DFT results

| Crystal | Case | Functional | Remark | Result |
|---|---|---|---|---|
| gaseous C3F3 | name: trifluoropropargyl radical | CCSD(T)//ωB97X-D3(BJ) | not checked against measurements | vertical ionization energy 9.13 eV; vertical electron affinity 1.11 eV; anion vertical detachment energy 2.96 eV |
| gaseous RuH2(CO)3 | name: tricarbonyldihydridoruthenium | ωB97M-V//ωB97X-D3(BJ) | not checked against measurements | vertical ionization energy 9.24 eV; adiabatic ionization energy (the cation is rearranged) 7.67 eV; vertical electron affinity 1.28 eV; adiabatic electron affinity 1.54 eV; anion vertical detachment energy 1.84 eV |
| gaseous Si(CF3)Cl2 | name: dichloro(trifluoromethyl)silicon | B2GP-PLYP-D3(BJ)//ωB97X-D3(BJ) | not checked against measurements | vertical ionization energy 9.40 eV; adiabatic ionization energy 8.22 eV; vertical electron affinity 2.04 eV; anion vertical detachment energy 3.77 eV |
| gaseous F2 | name: fluorine | CCSD(T)//ωB97X-D3(BJ) | - | vertical ionization energy 15.72 eV; adiabatic ionization energy 15.66 eV |
| gaseous MoSCl4 | name: tetrachlorosulfidomolybdenum | CCSD(T)//ωB97X-D3(BJ) | not checked against measurements | vertical ionization energy 10.56 eV; adiabatic ionization energy (the cation is rearranged) 9.28 eV; vertical electron affinity 3.81 eV; adiabatic electron affinity 4.10 eV; anion vertical detachment energy 4.15 eV |
| gaseous Ir(CNMe) | name: (methyl isocyanide)iridium | PBE0-D3(BJ)//ωB97X-D3(BJ) | not checked against measurements | vertical ionization energy 7.31 eV; adiabatic ionization energy 7.30 eV |
| gaseous Si(vinyl) | name: vinylsilicon | PBE0-D3(BJ)//ωB97X-D3(BJ) | not checked against measurements | vertical ionization energy 7.12 eV; adiabatic ionization energy 6.86 eV; vertical electron affinity 1.14 eV; adiabatic electron affinity 1.18 eV; anion vertical detachment energy 1.21 eV |
| gaseous SbClBr | name: bromochloroantimony | r2SCAN-D4//ωB97X-D3(BJ) | not checked against measurements | vertical ionization energy 8.24 eV; adiabatic ionization energy 8.21 eV; vertical electron affinity 1.55 eV |
| gaseous GeMe2(vinyl) | name: dimethyl(vinyl)germanium | r2SCAN-D4//ωB97X-D3(BJ) | not checked against measurements | vertical ionization energy 7.16 eV; adiabatic ionization energy 6.32 eV; vertical electron affinity 0.64 eV; adiabatic electron affinity 1.26 eV; anion vertical detachment energy 1.78 eV |
| gaseous AlH3(NHMe2) | name: (dimethylamine)trihydridoaluminium | r2SCAN-D4//ωB97X-D3(BJ) | not checked against measurements | vertical ionization energy 9.47 eV; adiabatic ionization energy 8.46 eV |
| gaseous TeS | name: tellurium monosulfide | PBE0-D3(BJ)//ωB97X-D3(BJ) | not checked against measurements | vertical ionization energy 8.78 eV; adiabatic ionization energy 8.77 eV; vertical electron affinity 1.81 eV; anion vertical detachment energy 2.02 eV |
| gaseous HfI2 | name: hafnium diiodide | B2GP-PLYP-D3(BJ)//ωB97X-D3(BJ) | not checked against measurements | vertical ionization energy 7.53 eV; adiabatic ionization energy 7.11 eV; adiabatic electron affinity 1.51 eV |